Simulation summary

* F2 on Si(100)(2×1) with a single NH2 and a single H on each dimer, the NH2 groups aligned on one side of the row, coverage 0.85 per nm², reacted: split into 2 × F (on Si), 1 F-F bond opened: r2SCAN+rVV10 vacuum level shift on adsorption 0.10 eV